Calculated properties

spinel CoCr2O4 (space group Fd-3m); revPBE+D3 (remark: D3 may have made this false); Co spin moment: 2.24 μB; Cr spin moment: 2.32 μB